DFT results

Compound  Method  Remark  ΔH_r(T = 298 K) [kJ/mol]
gas-phase ligand exchange AlH(CH3)2 + Al(N(CH3)2)3 → AlH(N(CH3)2)(CH3) + Al(N(CH3)2)2(CH3)  PBE0-D3(BJ)//ωB97X-D3(BJ)  not checked against measurements  -19.9